With DFT-PBEsol, we obtain for ordered Sr0.5Ca0.5YAu2Zn2 (C2/m) (-2.4% biaxial strain in the (001) plane) (remark: without LO-TO splitting) a highest optical phonon frequency at Γ of 199 1/cm. With DFT-PBEsol, we obtain for CdGa4Bi4Te (R3m) (-1.5% biaxial strain in the (11-20) plane) (remark: without LO-TO splitting) a highest optical phonon frequency at Γ of 197 1/cm. With DFT-r2SCAN, we obtain for ZnIn2SiN4 (I-42m) (on the lattice of ZnIn2GeN4) a lowest q = 0 optical phonon frequency ν_opt (minus sign if imaginary) of 140.4 1/cm. Calculations on ZnScTlSSe3 (P1) with DFT-r2SCAN yield a directionally averaged hole effective mass (harmonic mean) of 0.701 m0. Calculations on Nb3VSi2C2 (P3m1) (on the lattice of Nb3VGa2C2) with DFT-r2SCAN yield an intrinsic resistivity at 300 K of 33.0 μΩ-cm. With EV93, we obtain for NiSbAs (P21/c) (on the lattice of IrSbAs) a near-Fermi-level density of states (DOS, window half-width ≈ 0.4 eV) of 0.520 states/eV per atom. Calculations on Cu2Ge (Fm-3m) with DFT-HSE06 (remark: without LO-TO splitting) yield a highest optical phonon frequency at Γ of 215 1/cm. With DFT-r2SCAN, we obtain for SrZn2 (I4_1/amd) an intrinsic resistivity at 300 K of 31.8 μΩ-cm. Calculations on LaAuSe2 (C2/m) (on the lattice of LaAuS2) with DD-PBE0 yield a computed E_gap of 1.95 eV. Calculations on TaRu (P4/nmm) with DFT-HSE06 yield a near-Fermi-level density of states (DOS, window half-width ≈ 0.2 eV) of 0.495 states/eV per atom and an avg. Fermi velocity v_F of 5.452 10⁵ m/s. Calculations on Be3HgS3Se (P3m1) with BLYP+U yield a CBM effective mass of 0.29 m0. Calculations on Mg2ZnSSe2 (Imm2) with MACE-MPA-0 (machine-learned potential) (remark: without LO-TO splitting) yield a highest optical phonon frequency at Γ of 314 1/cm. Calculations on CsZnAs (C2/m) with r²SCAN+D3(BJ) yield a lowest q = 0 optical phonon frequency ν_opt (minus sign if imaginary) of 35.87 1/cm, a ⟨ε_∞⟩ of 6.405 and a static refractive index n(0) averaged over directions of 2.531. With DFT-r2SCAN, we obtain for SrAu2In5 (C2/m) a computed E_gap of 0.00 eV. With DFT-HSE06, we obtain for LaSc2NO2 (P-3m1) a single-crystal elastic constant C33 of 302.6 GPa, a single-crystal elastic constant C44 of 125.2 GPa, a ν_VRH of 0.199, a longitudinal wave velocity of the polycrystalline aggregate of 7.577 km/s, an isotropic aggregate V_S of 4.644 km/s and a Debye temperature derived from elastic moduli of 652.5 K. With MACE-MPA-0 (machine-learned potential), we obtain for Sc3Rh2Ag (P4/mmm) a single-crystal elastic constant C44 of 42.82 GPa, a ν_VRH of 0.326, a longitudinal wave velocity of the polycrystalline aggregate of 4.671 km/s, an isotropic aggregate V_S of 2.371 km/s and a Debye temperature derived from elastic moduli of 301.8 K. Calculations on Hf3C2 (R-3m) with HISS+SOC yield a near-Fermi-level density of states (DOS, window half-width ≈ 0.2 eV) of 0.424 states/eV per atom. Calculations on InPbSb (P6_3mc) with OFR2 yield a cell volume per atom of 30.6 Å³ per atom. Calculations on ordered Cd0.8Zn0.2Se0.2Te0.8 (I-4m2) with r²SCAN0 yield a computed E_gap of 2.36 eV. Calculations on Ti2RuCu (Fm-3m) with DFT-PBEsol yield a single-crystal elastic constant C44 of 81.76 GPa, a direction-averaged ω_p of 4.032 eV, a ρ_0λ averaged over transport directions of 10.41 10⁻¹⁶ Ω m² and a ν_VRH of 0.393. With AM05, we obtain for γ′-Ni3Al (Pm-3m) a lowest q = 0 optical phonon frequency ν_opt (minus sign if imaginary) of 216.1 1/cm. With r²SCAN+D3(BJ)-ATM, we obtain for BeZn2S3 (Imm2) a cell volume per atom of 17.5 Å³ per atom. With AM05, we obtain for PtPd2 (Cmcm) (-3% uniaxial strain along [001]) a near-Fermi-level density of states (DOS, window half-width ≈ 0.2 eV) of 1.920 states/eV per atom. Calculations on NiAs-type ScTe (P63/mmc) (-1.5% uniaxial strain along [11-20]) with DFT-HSE06 yield a cell volume per atom of 25.2 Å³ per atom. Calculations on Cd2SnO4 (Pbam) (+0.75% uniaxial strain along [001]) with DFT-PBEsol yield a lowest q = 0 optical phonon frequency ν_opt (minus sign if imaginary) of 74.38 1/cm, an average κ_L at 300 K of 5.826 W/m·K and an orientation-averaged phonon thermal conductivity at 300 K for isotopically pure material of 5.877 W/m·K. With r²SCAN-L, we obtain for ordered Si0.5Sn0.5 (Cm) a near-Fermi-level density of states (DOS, window half-width ≈ 0.2 eV) of 0.408 states/eV per atom. Calculations on CaPt3P (I4mm) with optB88-vdW yield a cell volume per atom of 17.9 Å³ per atom. With DFT-PBEsol, we obtain for CuAl2AsS2 (I-4m2) a Debye temperature derived from elastic moduli of 388.9 K. Calculations on titanium(IV) oxide-II (+5.4% shear strain between [001] and [100]) with mBEEF yield a strain-induced change in total energy of 13.01 meV/atom and a shearing stress of 7.415 GPa. Calculations on α-quartz silicon(IV) oxide (at 3 GPa) with DFT-PBEsol yield a bulk modulus B_0 of 47 GPa. In the lab, SiO2 (quartz, P3121) at ambient pressure shows a bulk modulus of 36.6 GPa (isotropic polycrystalline average). With DFT-r2SCAN, we obtain for ordered Zr0.5Ti0.5PdCuAl (P-4m2) an enthalpy of formation of -0.60 eV per atom. Calculations on ZrSn2S6 (R-3) with SCAN+rVV10 yield a CBM effective mass of 0.52 m0.